DFT results

At the r2SCAN level, NbW2Mo in F-43m shows a lattice parameter a of 6.381 Å, a D_calc of 14.22 g/cm^3, an average nearest-neighbor distance ⟨d_NN⟩ of 2.763 Å and a min. internuclear distance of 2.763 Å. According to PBEsol, V_As⁰ (site 4 of 4) in monoclinic Al2Ga2PAs3 in Cm (32-atom supercell, elemental reference states) has an E_form of 3.62 eV. According to AM05, a (100)-oriented orthorhombic GaCsBr4 surface in Pnma (12.2 Å thick film) has an EA of 3.23 eV. According to HSE06+D3(BJ), Br_I (site 2 of 3) in orthorhombic ZrI2Cl in Amm2 (1 in every 16 substituted) (remark: doubtful) has a calculated max. energy gap near E_F of 0.698 eV. At the PBEsol level, orthorhombic InScSi2O7 in Imma (remark: doubtful: the cell and its end members may not have kept one structure) shows an energy of mixing ΔE_mix (reference states: In2Si2O7 and Sc2Si2O7, both in space group Fd-3m) of 12.29 meV/atom. According to PBEsol, tetragonal Ag2Au2La in I4/mmm has an E_form of -0.41 eV per atom. At the HISS+SOC level, monoclinic CdCuPt2Sc4 in C2/m shows a calculated energy gap of 0.00 eV. At the HSE06 level, a (100)-oriented monoclinic Ga2InP3 surface in C2 (11.8 Å thick film) shows a surface energy γ of 0.76 J/m².